Ba₂ZnBi₂ (Ibam, orthorhombic) by a learned potential, quasi-harmonic to first order, on a structure that the potential relaxed and DFT didn't => mean linear thermal expansion at 300 K by a learned potential 16.5 10⁻⁶/K, mean linear thermal expansion from 300 to 1000 K by a learned potential 16.7 10⁻⁶/K, mean Grüneisen parameter at 300 K by a learned potential 1.49, thermal pressure coefficient at 300 K by a learned potential 1.66 MPa/K, thermal expansion along a at 300 K by a learned potential 15.6 10⁻⁶/K, thermal expansion along b at 300 K by a learned potential 17.1 10⁻⁶/K
Zn₈I₂O₁₅ (P3̄1m, trigonal) by a learned potential, quasi-harmonic to first order, on a structure that the potential relaxed and DFT didn't => mean linear thermal expansion at 300 K by a learned potential 11.2 10⁻⁶/K, mean linear thermal expansion from 300 to 1000 K by a learned potential 12.7 10⁻⁶/K, mean Grüneisen parameter at 300 K by a learned potential 1.62, thermal pressure coefficient at 300 K by a learned potential 4.92 MPa/K, thermal expansion along a at 300 K by a learned potential 12.7 10⁻⁶/K, thermal expansion along b at 300 K by a learned potential 12.7 10⁻⁶/K
La₂Ni₃CuP₄ (P4̄m2, tetragonal) by a learned potential, quasi-harmonic to first order, on a structure that the potential relaxed and DFT didn't => mean linear thermal expansion at 300 K by a learned potential 12.8 10⁻⁶/K, mean linear thermal expansion from 300 to 1000 K by a learned potential 13.6 10⁻⁶/K, mean Grüneisen parameter at 300 K by a learned potential 2.08, thermal pressure coefficient at 300 K by a learned potential 5.04 MPa/K, thermal expansion along a at 300 K by a learned potential 14.1 10⁻⁶/K, thermal expansion along b at 300 K by a learned potential 14.1 10⁻⁶/K
Tm₂AgGe₂ (P4/mbm, tetragonal) by a learned potential, quasi-harmonic to first order, on a structure that the potential relaxed and DFT didn't => mean linear thermal expansion at 300 K by a learned potential 14.2 10⁻⁶/K, mean Grüneisen parameter at 300 K by a learned potential 1.92, thermal pressure coefficient at 300 K by a learned potential 3.75 MPa/K, thermal expansion along a at 300 K by a learned potential 20.8 10⁻⁶/K, thermal expansion along b at 300 K by a learned potential 20.8 10⁻⁶/K, thermal expansion along c at 300 K by a learned potential 1.1 10⁻⁶/K
half-Heusler ZrIrAs by PET-OMAD, quasi-harmonic to first order (on a structure that the potential relaxed and DFT didn't) => mean linear thermal expansion at 300 K by a learned potential 7.8 10⁻⁶/K, mean linear thermal expansion from 300 to 1000 K by a learned potential 8.1 10⁻⁶/K, mean Grüneisen parameter at 300 K by a learned potential 1.83, thermal expansion along a at 300 K by a learned potential 7.8 10⁻⁶/K, thermal expansion along b at 300 K by a learned potential 7.8 10⁻⁶/K, thermal expansion along c at 300 K by a learned potential 7.8 10⁻⁶/K
HfTi₄Ta (P6/mmm, hexagonal) by PET-OMAD, quasi-harmonic to first order (on a structure that the potential relaxed and DFT didn't) => mean linear thermal expansion at 300 K by a learned potential 6.6 10⁻⁶/K, mean linear thermal expansion from 300 to 1000 K by a learned potential 6.8 10⁻⁶/K, mean Grüneisen parameter at 300 K by a learned potential 1.01, thermal expansion along a at 300 K by a learned potential 7.1 10⁻⁶/K, thermal expansion along b at 300 K by a learned potential 7.1 10⁻⁶/K, thermal expansion along c at 300 K by a learned potential 5.4 10⁻⁶/K
SrCu5P3 (Cmcm) by a learned potential, quasi-harmonic to first order, on a structure that the potential relaxed and DFT didn't => mean linear thermal expansion at 300 K by a learned potential 16.1 10⁻⁶/K, mean Grüneisen parameter at 300 K by a learned potential 1.97, thermal pressure coefficient at 300 K by a learned potential 5.00 MPa/K, thermal expansion along a at 300 K by a learned potential 22.8 10⁻⁶/K, thermal expansion along b at 300 K by a learned potential 12.8 10⁻⁶/K, thermal expansion along c at 300 K by a learned potential 12.7 10⁻⁶/K
Sc₃Mo₂Sn₃Si (P6₃/mcm, hexagonal) by a learned potential, quasi-harmonic to first order, on a structure that the potential relaxed and DFT didn't => mean linear thermal expansion at 300 K by a learned potential 10.0 10⁻⁶/K, mean linear thermal expansion from 300 to 1000 K by a learned potential 10.5 10⁻⁶/K, mean Grüneisen parameter at 300 K by a learned potential 1.77, thermal pressure coefficient at 300 K by a learned potential 3.60 MPa/K, thermal expansion along a at 300 K by a learned potential 10.0 10⁻⁶/K, thermal expansion along b at 300 K by a learned potential 10.0 10⁻⁶/K
epsilon-Hf₃N₂ by PET-OMAD, quasi-harmonic to first order (on a structure that the potential relaxed and DFT didn't) => mean linear thermal expansion at 300 K by a learned potential 6.6 10⁻⁶/K, mean linear thermal expansion from 300 to 1000 K by a learned potential 7.5 10⁻⁶/K, mean Grüneisen parameter at 300 K by a learned potential 1.56, thermal expansion along a at 300 K by a learned potential 5.6 10⁻⁶/K, thermal expansion along b at 300 K by a learned potential 5.6 10⁻⁶/K, thermal expansion along c at 300 K by a learned potential 8.8 10⁻⁶/K
Y₄MgCo₆Ge₆ (Im3̄m, cubic) by PET-OMAD, quasi-harmonic to first order, on a structure that the potential relaxed and DFT didn't => mean linear thermal expansion at 300 K by a learned potential 10.8 10⁻⁶/K, mean linear thermal expansion from 300 to 1000 K by a learned potential 11.3 10⁻⁶/K, mean Grüneisen parameter at 300 K by a learned potential 1.55, thermal pressure coefficient at 300 K by a learned potential 3.74 MPa/K, thermal expansion along a at 300 K by a learned potential 10.8 10⁻⁶/K, thermal expansion along b at 300 K by a learned potential 10.8 10⁻⁶/K
Ni₂HgIn (Fm3̄m, cubic) by a learned potential, quasi-harmonic to first order, on a structure that the potential relaxed and DFT didn't => mean linear thermal expansion at 300 K by a learned potential 16.6 10⁻⁶/K, mean linear thermal expansion from 300 to 1000 K by a learned potential 17.0 10⁻⁶/K, mean Grüneisen parameter at 300 K by a learned potential 2.53, thermal pressure coefficient at 300 K by a learned potential 6.79 MPa/K, thermal expansion along a at 300 K by a learned potential 16.6 10⁻⁶/K, thermal expansion along b at 300 K by a learned potential 16.6 10⁻⁶/K
Pr₂MgAu₅Cd₂ (R3̄m, rhombohedral) by a learned potential, quasi-harmonic to first order, on a structure that the potential relaxed and DFT didn't => mean linear thermal expansion at 300 K by a learned potential 15.7 10⁻⁶/K, mean linear thermal expansion from 300 to 1000 K by a learned potential 15.9 10⁻⁶/K, mean Grüneisen parameter at 300 K by a learned potential 2.30, thermal pressure coefficient at 300 K by a learned potential 4.37 MPa/K, thermal expansion along a at 300 K by a learned potential 17.1 10⁻⁶/K, thermal expansion along b at 300 K by a learned potential 17.1 10⁻⁶/K